compound	functional	remark	average In-O bond length [Å]	average Zn-O bond length [Å]	⟨CN⟩ of In	⟨CN⟩ of Zn	⟨CN⟩ of O
In-Zn-O in the amorphous phase, cation composition In:Zn = 2:1	r2SCAN meta-GGA	a learned potential made the glass	2.179	2.013	5.47	4.23	3.79